First-principles data

Formula  Space group  System  Theory  Remark  Result
tetragonal PbSiGe2  P-4m2, tetragonal  substitutional boron impurity at the silicon site (B_{Si}), 1 of 8 replaced  DFT-PBEsol  doubtful  N(E) within ~0.4 eV of EF 0.172 states/eV per atom
rhombohedral NbSi3C4  R3m, rhombohedral  -  LAK  doubtful: the average over energy may be far from the value at the Fermi level itself, and can even change the other way  N(E) within ~0.4 eV of EF 0.252 states/eV per atom
Ti3VO8  Cmmm  Bi substituting for Ti (site 1 of 2), 1 in 6  LAK  doubtful  N(E) within ~0.4 eV of EF 0.065 states/eV per atom; spin polarisation near the Fermi level 22.02 %
NiAs-type TiAs  P63/mmc  (11-20) surface, 9.0 Å film  DFT-PBEsol  -  N(E) within ~0.4 eV of EF 0.799 states/eV per atom
Ba2Ag2CS  P-6m2  N substituting for C, 1 in 4  DFT-PBEsol  doubtful  N(E) within ~0.4 eV of EF 0.244 states/eV per atom
Au3Mg2  P-3m1  neutral Au-on-Mg antisite, 30-atom cell  MS2  -  N(E) within ~0.4 eV of EF 0.315 states/eV per atom
orthorhombic MgHfB4  Pmmm, orthorhombic  neutral magnesium-on-hafnium antisite (Mg_{Hf}), 24-atom supercell  DFT-PBEsol  -  N(E) within ~0.4 eV of EF 0.194 states/eV per atom
hexagonal tungsten mononitride (WN)  P63/mmc, hexagonal  substitutional niobium impurity at the tungsten site (Nb_{W}) (site 2 of 2), 1 of 16 replaced  DFT-r2SCAN  -  N(E) within ~0.4 eV of EF 0.307 states/eV per atom
orthorhombic Ag3In  Cmmm, orthorhombic  substitutional platinum impurity at the silver site (Pt_{Ag}) (site 2 of 2), +0.5% (110) epitaxial strain, dopant fraction 1/24  PW91  -  N(E) within ~0.4 eV of EF 0.300 states/eV per atom
InCu3O2  R-3m  -  PBE+rVV10L  -  N(E) within ~0.4 eV of EF 0.109 states/eV per atom
trigonal WMoAl10  P312, trigonal  -  DFT (LDA)  -  N(E) within ~0.4 eV of EF 0.191 states/eV per atom
TaMo3S4Se4  P3m1  As substituting for Se (site 2 of 4), 25% As  rev-vdW-DF2  doubtful: the average over energy may be far from the value at the Fermi level itself, and can even change the other way  N(E) within ~0.4 eV of EF 0.407 states/eV per atom